First-principles data

With PBE, we obtain for phosphorus-site silicon (next to 3 Al and 1 In) in InAl3P2As2 in Pm (+2.4% biaxial strain in the (001) plane ({0001} of the parent hexagonal lattice), 1 in 8 substituted) (remark: doubtful: the moment doesn't fit the electron count, so bands are partly filled on this k-mesh) a total spin magnetic moment of the cell of 0.554 Bohr magnetons and a max. atomic spin moment ms of 0.060 Bohr magnetons.